compound & case & functional & Ti-N bond length (avg.) [Å] & Ti-C bond length (avg.) [Å] & shortest C···H contact between neighbouring molecules [Å] & min. intermol. H-H dist. [Å] & min. intermol. C-C dist. [Å] \\
\hline
solid Ti(C11H21Si2)2(NH2) (C11H21Si2 has SMILES C[Si](C)(C)c1cc[c-]([Si](C)(C)C)c1) & 4 formula units per primitive cell of the P21/c molecular crystal & rev-vdW-DF2 & 1.949 & 2.381 & 2.62 & 2.16 & 3.42 \\